Simulation summary

Q: What does GGA-PBEsol give for a neutral missing Sn atom (site 1 of 2) in SnSi$_6$ in Cm, No. 8 (42-atom simulation cell)?
A: The mean outward shift of the defect site's first shell of neighbours is -0.639 Å and the largest shift of a host atom is 0.752 Å.

Task: estimate the GGA-PBEsol result for Zn$_4$CdS$_4$Se in I$\bar{4}$, No. 82.
Answer: volume 20.8 Å³ per atom

Q: What does HSE give for an As dopant on a Sn site (next to 4 Ag, 2 Cu and 8 Ni) in Ni$_8$AgCu$_3$Sn$_4$ in P4/mmm, No. 123 (1 of 8 replaced)?
A: The density of states within about 0.4 eV of the Fermi level is 0.361 states/eV per atom.

Q: What does PET-OMat-S (machine-learned potential) give for Mn3Ge in Pm-3n?
A: The formation energy is -0.09 eV per atom.

Task: estimate the r²SCAN result for a MoAs$_2$(110) slab in C2/m, No. 12 (12.1 Å thick film).
Answer: mean distance to the nearest neighbour 2.533 Å, distance between the film's outermost nuclei 11.40 Å and shortest distance between two atoms 2.434 Å

Q: What does DFT-LDA give for a two-dimensional (2D) nanosheet of HgTlF$_6$ in P$\bar{1}$, No. 2 (1L)?
A: The work function is 8.93 eV.

Task: estimate the HSE result for CaPdBi in F-43m.
Answer: density of states within about 0.2 eV of the Fermi level 0.575 states/eV per atom and mean Fermi velocity 6.001 10⁵ m/s

Task: estimate the DFT-LDA result for a Mo dopant on a Nb site in cation-ordered rock-salt Li$_3$NbO$_4$ (1 of 4 replaced).
Answer: net spin moment of the cell 1 μB and largest spin moment on one atom 0.652 μB

Q: What does HSE give for Mg5ZnGeO8 in Immm (remark: doubtful: it includes the strain energy of another functional's geometry)?
A: The energy of mixing from Mg6GeO8 and Zn6GeO8 in the Fm-3m structure is -1.076 meV/atom.

Q: What does r2SCAN+SOC give for a neutral B interstitial in V6IrAu in Pm-3 (32-atom cell, from the pure elements)?
A: The formation energy is 1.74 eV.

Task: estimate the r²SCAN result for CeCoSb2 in P4/nmm (remark: doubtful).
Answer: calculated band gap 0.00 eV

Q: What does HSE give for a neutral missing Al atom (site 1 of 3) in In$_3$Al$_3$N$_2$As$_4$ in P3m1, No. 156 (36-atom simulation cell)?
A: The density of states within about 0.4 eV of the Fermi level is 0.207 states/eV per atom.

Task: estimate the r²SCAN result for a Li$_2$AcBS$_4$(100) slab in I$\bar{4}$2m, No. 121 (6.3 Å thick film).
Answer: ionization energy 6.19 eV

Q: What does r²SCAN give for CsK2Au2 in Cmc21?
A: The volume is 40.1 Å³ per atom.

Task: estimate the r²SCAN result for a Hf$_3$ZnGa$_3$(100) slab in C2/m, No. 12 (9.5 Å thick film).
Answer: mean distance to the nearest neighbour 2.639 Å, distance between the film's outermost nuclei 9.341 Å and shortest distance between two atoms 2.419 Å

Task: estimate the r²SCAN result for a TiCu$_4$(100) slab in Pnma, No. 62 (4.5 Å thick film).
Answer: density of states within about 0.4 eV of the Fermi level 0.593 states/eV per atom

Task: estimate the DFT-LDA result for a slab model of the (001) surface of Ti$_2$Rh$_3$ (ca. 8 Å thick).
Answer: density of states within about 0.2 eV of the Fermi level 0.946 states/eV per atom

Q: What does HSE give for a GaAl$_4$Sb$_5$(100) slab in I$\bar{4}$m2, No. 119 (6.5 Å thick film)?
A: The electron affinity is 4.67 eV.

Q: What does GGA-PBEsol give for Ti$_2$TaNb$_3$Mn$_6$ in I4mm, No. 107?
A: The volume is 13.5 Å³ per atom.

Task: estimate the SevenNet-l3i5 (machine-learned potential) result for a N dopant on an O site (site 1 of 7) in Al$_2$Ti$_2$GeO$_9$ in C2/m, No. 12 (1 of 18 replaced).
Answer: substitution energy 4.45 eV

Q: What does GGA-PBEsol give for a neutral Ge vacancy (next to 4 Si) in GeSi2 in Fmmm (60-atom cell) (remark: doubtful: a label or description may not fit the structure that was computed)?
A: The mean outward shift of the defect site's first shell of neighbours is -0.575 Å.

Task: estimate the PET-OMat-S (machine-learned potential) result for a HfAlC$_2$(110) slab in P4/mmm, No. 123 (9.0 Å thick film).
Answer: surface energy 1.13 J/m²

Q: What does vdW-DF2 give for a neutral vanadium-on-Al antisite in V$_2$AlN in R$\bar{3}$m, No. 166 (28-atom simulation cell)?
A: The density of states within about 0.4 eV of the Fermi level is 0.876 states/eV per atom.

Task: estimate the BEEF-vdW result for Fe2Co5Pt in R3m.
Answer: density of states within about 0.4 eV of the Fermi level 1.081 states/eV per atom, spin polarisation near the Fermi level -63.04 % and largest spin moment on one atom 2.544 μB